Computed values

DFT (LDA) run on post-perovskite CaPtO₃, [100]–[010] shear strain: +2.25% finished: electron effective mass = 1.03 m_0
WC run on Pb₅SnTe₆ [No. 12] (remark: doubtful) finished: electron effective mass = 0.12 m_0
r2SCAN+D3(BJ) run on C₅H₁₁NO₂ [No. 14], under 6 GPa (remark: doubtful: two programs disagree under rVV10) finished: electron effective mass = 3.76 m_0
r2SCAN-L run on Sn₄TeS₇ [No. 156], biaxial ε_∥ = -1.5%, (0001) plane finished: electron effective mass = 0.47 m_0